Computed values

Q: What does LDA give for a (010)-oriented Fe$_3$CoPdNi surface [Amm2] (7.1 Å film)?
A: The mean distance to the nearest neighbour is 2.410 Å, the distance between the film's outermost nuclei is 5.607 Å and the shortest distance between two atoms is 2.350 Å.

Q: What does PBE give for the (10-10) surface of PtBi2 [P31m] (17.3 Å film)?
A: The mean distance to the nearest neighbour is 2.778 Å, the distance between the film's outermost nuclei is 16.15 Å and the shortest distance between two atoms is 2.705 Å.

Q: What does PBEsol give for a sheet of Al2Ga2Te2SeS?
A: The mean distance to the nearest neighbour is 2.444 Å, the height between the outermost atoms is 5.250 Å, the lattice constant a is 3.877 Å, the lattice constant b is 6.641 Å, the mean distance from Ga to its 4 nearest neighbours is 2.525 Å and the mean distance from Al to its 4 nearest neighbours is 2.523 Å.

Task: estimate the PBE result for a (001)-oriented V$_2$Cl surface [C222] (11.5 Å film).
Answer: mean distance to the nearest neighbour 2.391 Å, distance between the film's outermost nuclei 9.562 Å and shortest distance between two atoms 2.385 Å

Task: estimate the PBEsol result for a (100)-oriented bct indium metal surface (8.4 Å film).
Answer: mean distance to the nearest neighbour 3.218 Å and distance between the film's outermost nuclei 6.430 Å

Task: estimate the PBE result for a (110)-oriented elemental chromium surface [Im$\bar{3}$m] (4.0 Å film) (remark: doubtful).
Answer: mean distance to the nearest neighbour 2.294 Å, distance between the film's outermost nuclei 1.799 Å and shortest distance between two atoms 2.294 Å

Q: What does PBEsol give for a free-standing 2D crystal of MgGeTi2O6?
A: The mean distance to the nearest neighbour is 1.927 Å, the height between the outermost atoms is 3.146 Å, the lattice constant a is 5.135 Å, the mean distance from Ge to its 3 nearest neighbours is 1.964 Å and the mean distance from Mg to its 3 nearest neighbours is 1.959 Å.

Q: What does PBE give for the (11-20) surface of Cd2STe [R3m] (8.9 Å film)?
A: The mean distance to the nearest neighbour is 2.598 Å, the distance between the film's outermost nuclei is 7.634 Å and the shortest distance between two atoms is 2.505 Å.